[vdW-DF-cx] 3R-tantalum(IV) sulfide: ρ = 7.14 g/cm3, decomposition energy ΔE_d (compound minus competing phases) = 0 meV atom⁻¹, N(E_F) = 0.78 per eV per atom [observed: TaS2 (hexagonal, P63/mmc): density 6.86 g/cm³]
[r²SCAN] Hf₂GaSb₃ in P4̄m2, tetragonal: area-averaged γ of the equilibrium crystal shape (ECS) = 1.02 J/m2, area fraction of the dominant facet family in the Wulff shape = 22 %, flatness of the Wulff construction = 1.2, elongation of the crystal's equilibrium form = 1, sphericity (Wulff construction) = 0.94, formation energy of a 5-nanometer particle = -0.333 eV per atom
[r²SCAN+rVV10] K2Ag3Cd in P63/mmc: ΔE_f = 0.0 eV per atom
[r²SCAN] Hg₃W₄S₈ in R3m, rhombohedral: atomic volume = 23 Å³ per atom